At the DFT (PBEsol) level, Ir2InB (space group Cmcm) (-1% uniaxial strain along [010]) shows an energy difference ΔE with respect to the unstrained lattice of 1.122 meV atom⁻¹ and a uniaxial stress (tension positive) of -2.600 GPa.